Simulation summary

According to r²SCAN on r²SCAN+rVV10 geometries, a surface Ir atom (bonded to 9 Ir, and to Si of the adsorbate; 0.1 Å above the adsorbate-free surface's top heavy atom) beside reacted SiCl4 (split into Cl3Si (on Ir) and Cl (on Ir)) on clean Ir(111) (adsorbed at an areal density of 0.98/nm²) (remark: other products may be lower) has a ground-state Bader charge of Ir of -0.62 e and a net Bader charge of the core-ionized iridium atom, core-hole charge included of -0.73 e.

At the r²SCAN-D4//ωB97X-D3(BJ) level, gaseous SnMe(NMe2) (name: (dimethylamido)(methyl)tin) (remark: not checked against measurements) shows a vertical IE of 7.78 eV, an adiabatic ionization energy of 7.32 eV, a vertical EA of 0.32 eV, an AEA of 0.54 eV and a VDE (anion) of 0.77 eV.

At the r²SCAN+rVV10 with PBEsol's Born charges and ε∞ level, a rutile (110) TiO2/ZrO2 SL (3 and 1 cation planes in turn, stress-free, space group Pm, the ideal rutile cell's axes a ≤ b, single domain at 0 K and fixed strain) (remark: this method missed its lab check; the rutile cell can't hold a distortion that may lower it; functionals give different space groups; the cell is polar, so this may be a frozen ferroelectric's response; undoped rutile TiO2 comes out much too soft) shows a lowest principal static dielectric constant of 27.1, an intermediate principal static dielectric constant of 107 and a maximum principal static relative permittivity of 179.

At the r²SCAN+rVV10 level, a C atom (in C2H7GaN; bonded to 3 H and C) of the adsorbed product of the step N-GaEt2* + NH3 → N-GaEt(NH2)* + C2H6 (earlier: GaEt3 binds at N-H and loses Et as C2H6) on (0001) surface of β-Si3N4 with NH2 and NH coverages of 6.0 and 6.0 nm⁻² (adsorbed at an areal density of 0.67/nm²) (remark: the product may have lower forms) shows a d_C-H of 1.09 Å, a C-C bond distance of 1.53 Å and a z coordinate relative to the highest non-hydrogen atom of the slab without adsorbate of 2.6 Å.

According to r²SCAN on HSE06 geometries, Ge_Zr in m-zirconium dioxide (charge +1, spin 1/2, about C1 symmetry, nucleus: O with 3 Zr at 2.06 to 2.15 Å, 2.62 Å from the atom with the most spin) has a quadrupolar coupling constant χ of oxygen-17 of -1.00 MHz and a Voronoi spin population of the atom of 0.090 electrons.

According to RPBE//r²SCAN+rVV10, the reaction GeH4(g) → GeH3* + H* (dissociative adsorption) at two neighbouring rebonded atoms at a step's foot (bare Ge and bare Ge) on otherwise H-covered Si(001)-2×1 with rebonded SB steps (4.73 nm² cell) (remark: not checked against measurements) has an E_ads before reaction (negative = bound) of -0.06 eV and a ΔE_rxn from the separated reactants to the product of -1.59 eV.

At the DLPNO-CCSD(T)/CBS//B3LYP-D4 plus ωB97M-V/SMD solvation level, the aqueous cleavage of the Si-Si bond of SiH(OSiH3)(SiH3)-SiH3 (a cluster model of silicon's native oxide) by water (alt. to lowest path found, associative mechanism, pure H₂O, 3 additional explicit H₂O) (remark: this method missed its lab check) shows a Gibbs free energy barrier at 25 °C (largest rise from the reactants or any preceding minimum) of 123.1 kJ mol⁻¹.

According to r²SCAN on r²SCAN+rVV10 geometries, a Cl atom (bonded to Ti of the surface) of adsorbed atomic Cl on O-terminated TiN(111) (1 ML of O on the sites of the next N layer, with H on one third of the O atoms) (adsorbed at an areal density of 1.08/nm²) (remark: an idealized termination; a bond of the surface opens) has a ground-state Bader charge of Cl of -0.60 e.

According to r²SCAN + defect scattering theory, Mo_Al in cubic scandium trialuminide (Al3Sc) in Pm-3m, cubic (remark: not checked against measurements) has a residual resistivity per atomic percent in the dilute limit of 28.2 μΩ cm per at.%.

According to HISS, an O vacancy in amorphous InGaZnO4 (cooled at 270 K/ps) (168-atom sample no. 6) (remark: a learned potential made the glass; not checked against measurements; the highest saddle's energy is only estimated) has an Em (long-range, from the deepest site), q = +2 of 1.32 eV.

At the DD-PBE0 on r²SCAN geometries level, an Li atom dissolved interstitially in amorphous Si4O5N2 (in charge state +1, mean value across supercells) (remark: not checked against measurements; a learned potential made the glass) shows an activation barrier for moving 10 Å from the ground-state site of 0.67 eV.

According to r²SCAN on HSE06 geometries, N_O in rutile tin dioxide (charge 0, spin 1/2, about C2v symmetry, nucleus: Sn with 6 O at 2.04 to 2.07 Å, 4.7 Å from the atom with the most spin) has a Voronoi spin population of the atom of -0.001 electrons.